Calculations on the TS of the oxidative addition MoI4(g) + Si2H6(g) → Mo(SiH3)2I4(g) (reaction step 1 of 2 on the singlet potential energy surface) with ωB97X-V (remark: spin-contaminated) yield a Si-Si distance (bond that the reaction breaks) of 2.35 Å, a Si-Si Mayer bond order (bond that the reaction breaks) of 0.89, a Mo-Si distance (shorter bond that the reaction forms) of 3.04 Å, a Mo-Si Mayer bond order (shorter bond that the reaction forms) of 0.24, a Mo-Si distance (longer bond that the reaction forms) of 3.45 Å and a Mo-Si Mayer bond order (longer bond that the reaction forms) of 0.11.
Calculations on the third transition state in the aqueous cleavage of the Si-Si bond of SiH(OH)2-SiH3 (a cluster model of silicon) by HF with H3O⁺ (3 further explicit waters, etchant at 1 mol/L, its parts already together, associative path; at this point: 3 H transfers) with B3LYP-D4/C-PCM yield a Si-Si distance (bond to the leaving group) of 4.159 Å and a magnitude of the imaginary frequency of 477 cm-1.
With B3LYP-D4/C-PCM, we obtain for the second transition state in the aqueous cleavage of the Si-Si bond of Si(NH2)3-SiH3 (a cluster model of silicon-rich nitride) by OH⁻ (3 further explicit waters, etchant at 1 mol/L, associative path; at this point: Si-Si breaks) a Si-Si distance (bond to the leaving group) of 2.911 Å and a magnitude of the imaginary frequency of 120 cm-1.
Calculations on the first transition state in the aqueous cleavage of the Si-Si bond of Si(SiH3)(OH)2-SiH3 (a cluster model of silicon) by F⁻ (no further explicit waters, etchant at 1 mol/L, associative path; at this point: Si-F forms) with B3LYP-D4/C-PCM yield a Si-Si distance (bond to the leaving group) of 2.341 Å, a magnitude of the imaginary frequency of 138 cm-1, a Si-F distance (forming bond) of 2.345 Å and an angle between the forming bond and the bond to the leaving group of 74 degrees.
With B3LYP-D4/C-PCM, we obtain for the first transition state in the aqueous oxidation of the Si-Si bond of SiF3-SiH3 (a cluster model of silicon) by H2O2 with HF (3 further explicit waters, etchant at 1 mol/L, its parts already together, multistep oxidation; at this point: Si-O forms and 2 H transfers) a Si-Si distance (bond to the leaving group) of 2.342 Å, a magnitude of the imaginary frequency of 395 cm-1, a Si-O distance (forming bond) of 1.934 Å and an angle between the forming bond and the bond to the leaving group of 91 degrees.
Calculations on the formation of Pt(SiH3)2(CH3)2(CO)2 from Pt(CH3)2(CO)2 and Si2H6 by gas-phase oxidative addition with ωB97X-D3(BJ) yield a Si-Si distance (broken bond, in the product) of 2.98 Å, a Si-Si Mayer bond order (broken bond, in the product) of 0.21, a Pt-Si distance (new bond in the product) of 2.36 Å, a Pt-Si Mayer bond order (new bond in the product) of 0.74 and a Hirshfeld charge on the Pt in the product of 0.30 e.
With B3LYP-D4/C-PCM, we obtain for the first intermediate in the aqueous cleavage of the Si-Si bond of SiF3-SiH2F (a cluster model of silicon) by OH⁻ (3 further explicit waters, etchant at 1 mol/L, associative path; at this point: adduct) a Si-Si distance (bond to the leaving group) of 2.339 Å, a Si-O distance (new bond) of 1.667 Å and an angle between the new bond and the bond to the leaving group of 123 degrees.
Calculations on the fourth transition state in the aqueous cleavage of the Si-Si bond of SiF3-Si(SiH3)(GeH3)2 (a cluster model of SiGe) by F⁻ (3 further explicit waters, etchant at 1 mol/L, associative path; at this point: H transfer) with B3LYP-D4/C-PCM yield a Si-Si distance (bond to the leaving group) of 4.789 Å and a magnitude of the imaginary frequency of 289 cm-1.
Calculations on the first intermediate in the aqueous cleavage of the Si-Si bond of Si(OH)3-Si(SiH3)(GeH3)2 (a cluster model of SiGe) by water (3 further explicit waters, in pure water, associative path; at this point: adduct) with B3LYP-D4/C-PCM yield a Si-Si distance (bond to the leaving group) of 2.357 Å.
With B3LYP-D4/C-PCM, we obtain for the third transition state in the aqueous oxidation of the Si-Si bond of Si(OH)2-Si on an edge of a ten-atom cage cut from silicon and capped with H, as on a (100) face (a cluster model of silicon) by H2O2 with HCl (3 further explicit waters, etchant at 1 mol/L, its parts already together, multistep oxidation; at this point: Si-O forms, Si-Si breaks, O-O breaks and H transfer) a Si-Si distance (bond to the leaving group) of 2.472 Å and a magnitude of the imaginary frequency of 467 cm-1.
Calculations on the third transition state in the aqueous oxidation of the Si-Si bond of SiF3-SiH2F (a cluster model of silicon) by HO2⁻ (3 further explicit waters, etchant at 1 mol/L, multistep oxidation; at this point: Si-O forms, Si-Si breaks, O-O breaks and H transfer) with B3LYP-D4/C-PCM yield a Si-Si distance (bond to the leaving group) of 2.534 Å, a magnitude of the imaginary frequency of 390 cm-1, a Si-O distance (forming bond) of 2.279 Å and an angle between the forming bond and the bond to the leaving group of 41 degrees.